DFT results

With DD-RSH-CAM, as a correction to r²SCAN, we obtain for the MgAl2SiN4 (010) surface (Pmn21) (remark: about 0.6 eV less on a face of like energy) an ionisation energy by DD-RSH-CAM at the most stable face of 7.03 eV and an electron affinity by DD-RSH-CAM of 0.45 eV.
With DD-RSH-CAM, as a correction to r²SCAN, we obtain for the Mg2SeS (10-14) surface (R-3m) an ionisation energy by DD-RSH-CAM at the most stable face of 5.81 eV and an electron affinity by DD-RSH-CAM of 2.41 eV.
With DD-RSH-CAM, as a correction to r²SCAN, we obtain for the MgAl2GeN4 (010) surface (Pmn21) (remark: about 0.5 eV less on a face of like energy) an ionisation energy by DD-RSH-CAM at the most stable face of 6.81 eV and an electron affinity by DD-RSH-CAM of 1.15 eV.